Calculations on gaseous Sn(OH) (name: hydroxotin) with binary-encounter-Bethe (BEB) theory on G0W0 levels//ωB97X-D3(BJ) (remark: not checked against measurements) yield an electron-impact total ionization cross section (TICS) at 8 eV of 0.331 Å², an electron-impact total ionization cross section (TICS) at 10 eV of 0.873 Å², an electron-impact total ionization cross section (TICS) at 12 eV of 1.45 Å², an electron-impact total ionization cross section (TICS) at 15 eV of 2.49 Å², an electron-impact total ionization cross section (TICS) at 20 eV of 3.96 Å² and an electron-impact total ionization cross section (TICS) at 30 eV of 5.63 Å².